DFT results

formula & space group & system & functional & remark & defect formation enthalpy ΔH_f [eV] \\
\hline
tetragonal strontium palladium gallium silicide (SrPd2GaSi) & P4/nmm & point defect V_Pd^0 (4-fold site), 40-atom supercell, referenced to the pure elements & r2SCAN & - & 2.05 \\
cubic Ta3Ru intermetallic & Pm-3n & point defect N_i^0, in the tantalum-rich limit, using a cell of 32 atoms & r2SCAN & - & 0.05 \\
Rh3Co & P63/mmc & neutral Co vacancy, 24-atom cell, Co-rich & r2SCAN & - & 1.83 \\
rhombohedral lithium zinc nitride (Li4ZnN2) & R-3m & point defect V_N^0, 28-atom supercell, referenced to the pure elements & PBEsol+D3(BJ) & doubtful: it includes the strain energy of another functional's geometry & 2.84 \\
tetragonal TaWMo2 intermetallic & P4/mmm & point defect Ta_W^0, 32-atom supercell, referenced to the pure elements & PET-MAD-S 1.6 (machine-learned potential) & - & -0.45 \\
orthorhombic Ga3NAs2 & Pmm2 & point defect V_N^0, 24-atom supercell, referenced to the pure elements & r2SCAN & - & 1.74 \\
Sr4BiTe3 & Pm-3m & neutral Bi-on-Sr antisite (next to 6 Te), 32-atom cell, from the pure elements & r²SCAN+SOC & - & 4.07 \\
K4RhO5 & I4 & neutral O vacancy (site 1 of 2), 30-atom cell, from the pure elements & r2SCAN & - & 0.86 \\
orthorhombic copper telluride (Cu2Te) & Cmcm & point defect V_Cu^0 (10-fold site), in the tellurium-rich limit, using a cell of 36 atoms & r2SCAN & doubtful: it includes the strain energy of another functional's geometry & 0.29 \\
trigonal Cs2SiH6 & P-3m1 & point defect V_Si^0, 54-atom supercell, referenced to the pure elements & r²SCAN+SOC & doubtful: it includes the strain energy of another functional's geometry & 2.20 \\
monoclinic La6P5S & C2/m & point defect V_La^0 (site 2 of 2), 36-atom supercell, referenced to the pure elements & r2SCAN & - & 5.64 \\
TaMo2Se2Te4 & P3m1 & neutral Te vacancy (site 4 of 4), 36-atom cell, from the pure elements & HSE06 & doubtful: it includes the strain energy of another functional's geometry & 2.80 \\